Simulation summary

At the PBEsol level, Ta2CSe in #44 shows a density of states within about 0.2 eV of the Fermi level of 0.178 states/eV per atom, a mean Fermi velocity of 3.605 10⁵ m/s, a shear modulus (Hill average) of 149.6 GPa, a Young's modulus (Hill average) of 368.8 GPa, a Poisson's ratio (Hill average) of 0.233 and a longitudinal speed of sound in a polycrystal of 5.688 km/s.
According to PBEsol, In2NAs in #156 has a density of states within about 0.2 eV of the Fermi level of 0.197 states/eV per atom.